DFT results

Crystal, Symmetry, Case, Functional, Remark, Result
diamond (C), -, "substitutional lithium impurity, charge 0, spin 3/2, about C3v symmetry, nucleus: Li with 4 C at 1.74 to 1.78 Å, part of the defect, 1.74 Å from the atom with the most spin", PBEsol on HSE06 geometries, -, isotropic ⁷Li hyperfine coupling a -7.68 MHz; axial ⁷Li hyperfine coupling b (A∥ = a + 2b) 0.51 MHz; quadrupole coupling eQVzz/h of ⁷Li 0.01 MHz; net spin on the atom (in its Voronoi cell) 0.300 electrons
wurtzite GaN, -, "complex formed by a lithium atom occupying a gallium lattice site and an aluminum atom occupying a gallium lattice site, charge 0, spin 1, about C1 symmetry, nucleus: Li with 4 N at 1.92 to 2.32 Å, part of the defect, 2.27 Å from the atom with the most spin", PBEsol on HSE06 geometries, -, isotropic ⁷Li hyperfine coupling a -4.93 MHz; axial ⁷Li hyperfine coupling b (A∥ = a + 2b) -0.70 MHz; quadrupole coupling eQVzz/h of ⁷Li 0.32 MHz; net spin on the atom (in its Voronoi cell) 0.038 electrons
zincite (ZnO), -, "complex formed by a sulfur atom occupying an oxygen lattice site and a lithium atom occupying a zinc lattice site, charge 0, spin 1/2, about Cs symmetry, nucleus: Li with 3 O at 1.87 to 1.88 Å and 1 S at 2.43 Å, part of the defect, 2.43 Å from the atom with the most spin", HSE, this charge is never the stable one, isotropic ⁷Li hyperfine coupling a -4.69 MHz; axial ⁷Li hyperfine coupling b (A∥ = a + 2b) 2.07 MHz; quadrupole coupling eQVzz/h of ⁷Li -0.39 MHz; field-gradient asymmetry η 0.03; net spin on the atom (in its Voronoi cell) 0.029 electrons; net s spin on the atom (in its PAW sphere) -0.001 electrons
β-Ga2O3, C2/m, "complex formed by a lithium atom occupying a gallium lattice site and a hafnium atom occupying a gallium lattice site, charge +1, spin 1, on the Ga site with 4 O at a mean 1.84 Å and the Ga site with 6 O at a mean 2.00 Å, about C1 symmetry, nucleus: Li with 4 O at 1.82 to 1.94 Å, part of the defect, 1.94 Å from the atom with the most spin", PBEsol on HSE06 geometries, -, isotropic ⁷Li hyperfine coupling a -2.73 MHz; axial ⁷Li hyperfine coupling b (A∥ = a + 2b) -1.07 MHz; quadrupole coupling eQVzz/h of ⁷Li 0.10 MHz; net spin on the atom (in its Voronoi cell) -0.005 electrons